Calculated properties

CrMo3N4 (No. 12) by PBEsol → d_min(Mo–first shell) 2.152 angstrom, longest Mo bond length in the first coordination shell 2.158 angstrom
SeTeW, free-standing 2D crystal by HSE06 → calculated band gap E_g 1.83 eV